DFT results

Mg3LaSb3 [P63/mmc] by r²SCAN+rVV10 => density ρ 4.43 g cm⁻³, decomposition energy (negative if stable) 18 meV per atom, cohesion energy 3.35 eV per atom
W12Al7AgO48 [P1] by r²SCAN => density ρ 5.18 g cm⁻³, decomposition energy (negative if stable) 41 meV per atom, cohesion energy 6.27 eV per atom
Hf4Co2In3Ga2 [P2/m] by r²SCAN => density ρ 10.66 g cm⁻³, decomposition energy (negative if stable) 33 meV per atom, cohesion energy 4.73 eV per atom, density of states at the Fermi energy 0.32 per eV per atom
Pd8Cr [I4/mmm] by r²SCAN => density ρ 11.26 g cm⁻³, decomposition energy (negative if stable) -7 meV per atom, cohesion energy 4.11 eV per atom, density of states at the Fermi energy 1.69 per eV per atom